First-principles data

Nb7Fe6 in R-3m by MEAM (force field) (remark: without LO-TO splitting) -> top optical phonon 304 cm⁻¹
inverse perovskite OSnSr₃, Sr-site Ag (Ag_Sr), site fraction 1/24 by r²SCAN -> lattice constant a 5.141 Å, mean distance from the doped site to its 2 nearest neighbours 2.837 Å, change in volume per atom -0.381 %
Ga₄In₃N₈Sc in Pm, No. 6, N-site O (O_N) (site 8 of 8), site fraction 1/16 by HSE -> calculated widest gap near the Fermi level 1.199 eV, calculated gap between filled and empty levels 0.000 eV
Hf2TiTe6 in P-3m1, neutral Ti vacancy, 36-atom cell by rVV10 (remark: doubtful: the average over energy may be far from the value at the Fermi level itself, and can even change the other way) -> density of states within about 0.4 eV of the Fermi level 0.376 states/eV per atom
Ag₄CuZn₅(110) surface in P4/mmm, No. 123, 4.2 Å slab by HSE (remark: doubtful: it includes the strain energy of another functional's geometry) -> surface energy 0.90 J/m²
BiSc₄Te₃ in Cmmm, No. 65 by GGA-PBEsol -> energy of formation -1.06 eV per atom
Al₂AsGa₂Sb₃ in Pm, No. 6, As-site Te (Te_As) (next to 1 Al and 3 Ga), site fraction 1/4 by r2SCAN+D3(BJ)-ATM (remark: doubtful) -> substitution energy 0.80 eV
CCo₄Ga₂Mn₂, (101) slab, around 8 Å in thickness, indices relative to the ordered structure's axes, outermost Co exchanged for Fe by HSE (remark: doubtful) -> work function 4.50 eV
NiPd₂Te₆ in P3̄1m, No. 162 by PET-OMat-S (machine-learned potential) -> shear modulus (Hill average) 22.22 GPa, Young's modulus (Hill average) 58.66 GPa, elastic constant C11 107.8 GPa, elastic constant C12 44.80 GPa, elastic constant C13 36.09 GPa, elastic constant C33 61.82 GPa
Ge₂RhYZn in I4̄m2, No. 119, neutral Zn vacancy defect (Vac_Zn), supercell of 25 atoms by r²SCAN -> density of states within about 0.4 eV of the Fermi level 0.499 states/eV per atom
CrRh₃ in P6̄m2, No. 187 by HISS -> density of states within about 0.4 eV of the Fermi level 0.629 states/eV per atom
Sb₂Te₃ in P3̄m1, No. 164, atomically thin sheet, 1-layer-thick film by rVV10 -> cleavage energy 0.39 J/m²
Ti6RuSi11 in P1, far pair by PET-MAD-S 1.6 (machine-learned potential) -> interaction energy of the pair (negative for attraction) -0.335 eV
NbNi₂(001) surface in Cmcm, No. 63, 11.0 Å slab by GGA-PBEsol -> work function 4.68 eV
Mo₂Se₃Te₃W in Cm, No. 8 by r2SCAN+D3(BJ) -> energy of formation -0.45 eV per atom
AlAs₆Ga₂In₃ in Pm, No. 6, neutral In vacancy defect (Vac_In) (site 1 of 3), 24-atom supercell, elemental reference states by rev-vdW-DF2 (remark: doubtful: it includes the strain energy of another functional's geometry) -> defect formation energy 2.27 eV
PtPdSi4 in R-3m, (11-20) surface, 8.2 Å film by SevenNet-0 (machine-learned potential) -> surface energy 0.57 J/m²
TaV₅W₄ in P4/mmm, No. 123 by PET-MAD-S 1.6 (machine-learned potential) (remark: without LO-TO splitting) -> top optical phonon 299 cm⁻¹
InAl3As3Sb in C2, neutral As-on-Al antisite (next to 2 As and 2 Sb), 48-atom cell by rev-vdW-DF2 -> calculated widest gap near the Fermi level 0.311 eV, calculated gap between filled and empty levels 0.000 eV
S₂SnSr in P2₁/m, No. 11 by PET-OMat-S (machine-learned potential) (remark: without LO-TO splitting) -> top optical phonon 231 cm⁻¹
B₂Mn in P6/mmm, No. 191, B-site F (F_B), site fraction 1/16 by GGA-PBEsol -> density of states within about 0.4 eV of the Fermi level 0.358 states/eV per atom, spin polarisation near the Fermi level -9.91 %, net spin moment of the cell 2.341 μB, largest spin moment on one atom 2.311 μB
ordered In₀.₈Al₀.₂P in I4̄m2, No. 119 by HSE -> energy of formation -0.39 eV per atom
Y2Pt2Ga3 in P-1 by r²SCAN -> density of states within about 0.4 eV of the Fermi level 0.523 states/eV per atom
Fe₃MnNi(112̄0) surface in R3m, No. 160, 4.8 Å slab by GGA-PBEsol (remark: doubtful) -> net moment 1.68 μB per atom